crystal  system  functional  remark  result
a-Si₃N₄ with 4.3 NH₂/nm² and 4.3 NH/nm²  reaction Mo(CO)6 → MoC6O6(NH2)* (in which the surface's Si-N bond parts, with what it took from the surface in brackets) at a full inhibitor layer of butanoic acid (bound by nPrCOOH + NH2* → C4H7O2* + NH3; 4.3 per nm²), 1.16 nm² cell  HSE06-D3(BJ)//r2SCAN+rVV10  not checked against measurements; an unconfirmed saddle; its edge-sharing tetrahedra may be unusually reactive; one patch of a glass that a learned potential made; the slab has a lower form  energy of the transition state with respect to the separated reactants 1.90 eV; ETS − EIS, with the adsorbed state as initial state (IS) 2.42 eV; shift of the transition-state energy by the inhibitor, inhibited less uninhibited surface, each at its best site 1.02 eV
hydrogenated amorphous silicon carbonitride (SiCN:H) with 39% H (modelled as Si36N22C28H54)  reaction Si-H + H2S → Si-SH + H2 of one molecule with one Si-H bond, mean over 3 typical bonds  PBE0-D3(BJ) on r2SCAN+rVV10 geometries  barely checked against measurements; the glass is a bond-switching model; probably about 0.2 eV too low, to judge by coupled cluster on molecules  energy of the activated complex relative to the free gas and the bare glass 1.78 eV; barrier to reaction from the molecule's energetically most favourable state beside the bond 2.23 eV